Calculated properties

When orthorhombic BaPt3Zn2 (space group Cmmm, No. 65) is calculated with optB86b-vdW, the ρ_calc is 12.36 g/cm^3, the signed distance to the hull of all other phases (positive above) is 129 meV per atom and the DOS at the Fermi level is 0.24 per eV per atom.
When orthorhombic Sn3Ge4Si (space group Pmn2_1, No. 31) is calculated with Boltzmann equation in r2SCAN+rVV10 (remark: without scattering by electrons), the max-to-min anisotropy ratio of the phonon thermal conductivity at room temperature from r²SCAN BTE calculations is 1.15, the smallest principal value of the lattice thermal conductivity tensor at room temperature from the Boltzmann transport equation with r²SCAN is 19.83 W/(m·K) and the average κ_lat (r2SCAN+vdW, 300 K) is 21.2 W/(m·K).
When ZnMnS2 (space group P-4m2) (temperature: 300) is calculated with HSE06 hybrid DFT, the τ_4ph⁻¹/τ_tot⁻¹ for heat-carrying phonons at room temperature (HSE06, Boltzmann equation) is 20.7 % and the phonon mean-free-path at a normalised accumulated thermal conductivity of 0.5 at room temperature (Peierls–Boltzmann equation, HSE06) is 273.1 nm.
We ran r2SCAN+U on hexagonal Cu3Ga2VO6 (space group P6_3/mcm, No. 193) and found that its calculated electronic band gap is 1.6 eV.
We ran r2SCAN+rVV10 on GaSO3Cl2F (space group P-1) and found that its V/N is 19 Å3/atom.
When orthorhombic Y2GaSbO7 (space group Imma, No. 74) is calculated with r2SCAN meta-GGA, the V/N is 12 Å3/atom.
When tetragonal Mg2SeS (space group P-4m2, No. 115) is calculated with HSEsol, the calculated smallest valence-to-conduction band separation at the same k-point is 3.74 eV, the bandgap calculated with spin–orbit coupling (SOC) is 3.63 eV, the ρ_calc is 2.75 g/cm^3 and the signed distance to the hull of all other phases (positive above) is 55 meV per atom.
We ran HSE06 hybrid DFT on BiCoSe (space group P213) and found that its calculated smallest valence-to-conduction band separation at the same k-point is 0.93 eV.
We ran an independent-particle absorption spectrum (r2SCAN+rVV10, shifted to HSE06's gap) on orthorhombic LiSiB6 (space group Cmce, No. 64) (gap: HSE06, wavelength: 350, thickness: 500) and found that its calculated blueshift of the optical absorption onset from the electronic band gap is 0.54 eV, its optical constant n at 350 nm is 3.30 and its refractive-index anisotropy at 350 nm is 0.135.
When trigonal ZrCuPS (space group P3m1, No. 156) is calculated with r2SCAN meta-GGA, the net spin moment is 0.0 Bohr magnetons per atom.
We ran r2SCAN meta-GGA on MoTc6Co (space group P-6m2) and found that its formation energy is 0.1 eV atom⁻¹.
When SrGaSn (space group P63/mmc) is calculated with r2SCAN meta-GGA, the formation energy is -0.6 eV atom⁻¹.
We ran r2SCAN+rVV10 on the (211) facet of tetragonal ScMgAl2 (space group P4/mmm, No. 123) and found that its surface energy γ is 1.6 J/m2.
When spinel CdGa2O4 (space group Fd-3m, No. 227) is calculated with r2SCAN meta-GGA, the bulk elastic modulus is 182 GPa.
We ran Ziman's formula (on r2SCAN's electron-phonon coupling, with PBEsol's spin-orbit correction) on orthorhombic Sc3SbTe2 (space group Cmcm, No. 63) (spin-orbit: if heavy) and found that its phonon-limited TCR at room temperature (r2SCAN, including any SOC correction) is 0.368 % per K.
We ran HSE06 hybrid DFT on chalcopyrite BeGeAs2 and found that its V/N is 20 Å3/atom.
When B-type Sc2O3 (space group C2/m, No. 12) is calculated with r2SCAN meta-GGA, the calculated smallest valence-to-conduction band separation at the same k-point is 4.31 eV. Experiment gives Sc2O3 (Ia-3) a band gap of 5.7 eV.
When monoclinic AgO (space group C2/m, No. 12) is calculated with r2SCAN meta-GGA, the signed distance to the hull of all other phases (positive above) is 23 meV per atom and the DOS at the Fermi level is 0.20 per eV per atom.
We ran r2SCAN meta-GGA on tetragonal Ba3Ti3H2O7 (space group P4/mmm, No. 123) and found that its bulk elastic modulus is 137 GPa.
We ran the Boltzmann equation for a metal (r2SCAN, scaled by Ziman's formula, with PBEsol's spin-orbit correction) on tetragonal Y3Pd7Au2 (space group P4/mmm, No. 123) (spin-orbit: if heavy) and found that its electrical resistivity due to phonon scattering at 77 K in the Ziman approximation, using r2SCAN with any correction for spin-orbit interaction is 0.82 micro-ohm cm.
When CoNiBe2 (space group Fm-3m) is calculated with r2SCAN meta-GGA, the r2SCAN electron-phonon resistivity at room temperature in the lowest-resistivity direction is 3.37 micro-ohm cm, the resistivity anisotropy ρ_max/ρ_min (r2SCAN) is 1.00, the ρph(77 K) from Ziman's formula with r2SCAN is 0.25 micro-ohm cm, the temperature coefficient of resistivity (TCR) due to electron-phonon scattering at room temperature, calculated with r2SCAN is 0.446 % per K, the r2SCAN Drude scattering time τ at room temperature is 39.5 fs and the intraband plasma energy at the r2SCAN level is 6.06 eV.
When orthorhombic Mo2IrB3 (space group Cmcm, No. 63) is calculated with r2SCAN+rVV10, the formation energy is -0.3 eV atom⁻¹.
When triclinic RhBi2 is calculated with phonons alone in r2SCAN, at 300 K, the electronic mean free path ℓ at room temperature calculated with r²SCAN is 15.1 nm.
When bismutocolumbite (BiNbO4) is calculated with HSE06 hybrid DFT, the low-frequency dielectric constant is 49. Experiment gives BiNbO4 (Pnna) a static permittivity of 41.5 (ceramic, microwave, with 0.4 wt% B2O3 sintering aid, sintered 960 C).